BEEF-vdW gives Ni$_5$Cu$_2$Au$_2$ (Immm) a density of states N(E) averaged over approximately E$_F$ ± 0.4 eV of 1.355 states/eV per atom, a spin polarization P close to the Fermi level of -39.74 % and a largest local magnetic moment (spin contribution) of 0.375 μ_B.
HSE predicts that a neutral rhodium vacancy (site 4 of 4) in Rh$_7$In$_3$ (P$\bar{1}$) (30-atom cell) has a density of states N(E) averaged over approximately E$_F$ ± 0.4 eV of 0.626 states/eV per atom.
TASK gives a (100) slab of WMo (about 8 Å thick, with Ta for the outermost Mo) a vacuum work function of 3.57 eV.
HSE predicts that Nb$_2$SbO$_7$F (Cmmm) has a volume per atom of 11.9 A^3/atom.